Compound	Symmetry	Theory	Remark	Result
Ga<sub>4</sub>ZnAs<sub>4</sub>S	R3m, rhombohedral	r2SCAN + spin-orbit coupling	The undoped crystal's own electrons and holes change the coefficient by 10 μV/K or more up to 10¹⁸ per cm³ at 900 K, and the second set's often at heavier doping and lower temperature too. Those values hang on the gap, and on giving electrons and holes the same relaxation time. r2SCAN usually makes a gap too narrow. HSE06 gives these bands a gap of 1.32 eV	undoped Seebeck coefficient (600 K) -575 μV/K; undoped Seebeck coefficient (900 K) -417 μV/K
Ga<sub>2</sub>Ag<sub>2</sub>Se<sub>3</sub>S	C2, monoclinic	HSE06 + spin-orbit coupling	-	undoped Seebeck coefficient (best conducting, 900 K) -693 μV/K; undoped Seebeck coefficient (second, 900 K) -672 μV/K; undoped Seebeck coefficient (third, 900 K) -678 μV/K
AgAlGeTe4	I-4	HSE06 + spin-orbit coupling	-	undoped Seebeck coefficient (600 K) -45 μV/K; undoped Seebeck coefficient (900 K) -52 μV/K
InYBa<sub>2</sub>Te<sub>5</sub>	Cmc2<sub>1</sub>, orthorhombic	r2SCAN + spin-orbit coupling	The undoped crystal's own electrons and holes change the coefficient by 10 μV/K or more up to 10¹⁸ per cm³ at 900 K, and the second set's often at heavier doping and lower temperature too. Those values hang on the gap, and on giving electrons and holes the same relaxation time. r2SCAN usually makes a gap too narrow. HSE06 gives these bands a gap of 1.14 eV	undoped Seebeck coefficient (a, 600 K) -595 μV/K; undoped Seebeck coefficient (a, 900 K) -424 μV/K; undoped Seebeck coefficient (b, 600 K) 597 μV/K; undoped Seebeck coefficient (b, 900 K) 516 μV/K; undoped Seebeck coefficient (c, 600 K) -448 μV/K; undoped Seebeck coefficient (c, 900 K) -329 μV/K